Computed values

At the ωB97M-V/SMD//B3LYP-D4 level, the intermediate in the aqueous cleavage of the Si-Si bond of Si(SiH3)(OH)2-SiH3 (a cluster model of silicon) by water (2 further explicit waters, in pure water, direct path with no adduct; at this point: with the bond broken and a new group on the center) shows an intrinsic atomic orbital charge on the central Si of 1.54 e and an intrinsic atomic orbital charge on the leaving Si of -0.24 e.
At the ωB97M-V/SMD//B3LYP-D4 level, the second intermediate in the aqueous cleavage of the Si-Si bond of Si(SiH3)2F-SiH3 (a cluster model of silicon) by water (helped by NH3) (3 further explicit waters, etchant at 1 mol/L, associative path; at this point: with the bond broken and a new group on the center) shows an intrinsic atomic orbital charge on the central Si of 1.10 e, an intrinsic atomic orbital charge on the leaving Si of -0.25 e and a Si-O Wiberg bond order (new bond) of 0.79.
At the ωB97M-V/SMD//B3LYP-D4 level, the third intermediate in the aqueous cleavage of the Si-Si bond of SiH2(SiH3)-SiH3 (a cluster model of silicon) by HF2⁻ (6 further explicit waters, etchant at 1 mol/L, associative path; at this point: with the bond broken and a new group on the center) shows an intrinsic atomic orbital charge on the central Si of 0.95 e and an intrinsic atomic orbital charge on the leaving Si of -0.27 e.
According to ωB97M-V/SMD//B3LYP-D4, the third transition state in the aqueous cleavage of the Si-Si bond of Si(OH)-Si at a corner of a ten-atom cage cut from silicon and capped with H, as on a (111) face (a cluster model of silicon) by F⁻ with NH4⁺ (3 further explicit waters, etchant at 1 mol/L, its parts already together, associative path; at this point: H transfer) has an intrinsic atomic orbital charge on the central Si of 1.14 e and an intrinsic atomic orbital charge on the leaving Si of -0.13 e.